Crystal  Space group  Case  Method  Remark  Result
AuH  #186  -  optB88-vdW  -  lowest zone-center optical phonon frequency (negative if imaginary) -32.83 cm⁻¹
Ga4AlAs5  #82  -  MACE-MPA-0 (machine-learned potential)  -  lowest zone-center optical phonon frequency (negative if imaginary) 86.19 cm⁻¹
beta-CuCNS  #186  uniaxially strained by -1.6% along [1-100]  PBEsol  -  lowest zone-center optical phonon frequency (negative if imaginary) 17.83 cm⁻¹; ⟨ε∞⟩ 5.012; static refractive index n(0) averaged over directions 2.239
SrLiBi  #187  -  PBEsol  -  lowest zone-center optical phonon frequency (negative if imaginary) 74.81 cm⁻¹
Fe2Co3Sn  P-3m1  -  MACE-MPA-0 (machine-learned potential)  -  lowest zone-center optical phonon frequency (negative if imaginary) 78.91 cm⁻¹
AlRuO3  #221  -  MACE-MPA-0 (machine-learned potential)  -  lowest zone-center optical phonon frequency (negative if imaginary) -283.8 cm⁻¹
Zr5Sn2C3  #166  -  PET-OMAD-S (machine-learned potential)  -  lowest zone-center optical phonon frequency (negative if imaginary) 57.40 cm⁻¹
gamma-titanium aluminide  #123  uniaxially strained by +2.25% along [110]  LDA  -  lowest zone-center optical phonon frequency (negative if imaginary) 264.4 cm⁻¹
Pb3S2Se  #15  -  GAM  -  lowest zone-center optical phonon frequency (negative if imaginary) -51.96 cm⁻¹
NaAlSSe  #160  -  SevenNet-0 (machine-learned potential)  -  lowest zone-center optical phonon frequency (negative if imaginary) 117.5 cm⁻¹
HfZrNbN2  #160  -  PET-OMat-S (machine-learned potential)  -  lowest zone-center optical phonon frequency (negative if imaginary) 88.42 cm⁻¹
methylammonium hexafluorosilicate  #15  -  PET-OMat-S+D3(BJ) (machine-learned potential)  -  lowest zone-center optical phonon frequency (negative if imaginary) 39.81 cm⁻¹
Zn2InBi2  #139  -  HSE06  -  lowest zone-center optical phonon frequency (negative if imaginary) 42.62 cm⁻¹
Cs3Li3As2  R-3m  -  MACE-MPA-0 (machine-learned potential)  -  lowest zone-center optical phonon frequency (negative if imaginary) 29.73 cm⁻¹
C10H4Br4N2  #9  at 6 gigapascals  rVV10  doubtful: the cell isn't fully relaxed  lowest zone-center optical phonon frequency (negative if imaginary) 50.91 cm⁻¹
CaAl2As2  #166  -  LDA  -  lowest zone-center optical phonon frequency (negative if imaginary) 92.14 cm⁻¹